Calculated properties

We ran PBEsol on a two-dimensional crystal of MoTe2 and found that its E_vac − E_VBM is 4.89 eV.
When YAlN2 (P4/mmm) (at 3 GPa) is calculated with LDA, the V/N is 11.5 Å3/atom.